When Cs2Mn3Br8 (space group C2/m) is calculated with r2SCAN+U+rVV10, the me* is 0.46 mₑ.
When CaIrGe2 (space group Cmcm) is calculated with r2SCAN, the mean imaginary dielectric constant ε₂ due to interband transitions at wavelengths of 800 to 2500 nm is 23.
We ran r2SCAN+SOC on Cd6PdO8 (space group Fm-3m) and found that its r2SCAN+SOC band gap is 0.53 eV.
When Tl3Sr2NpSe6 (space group C2/m) is calculated with r2SCAN+rVV10, the E_form is -1.35 eV/atom.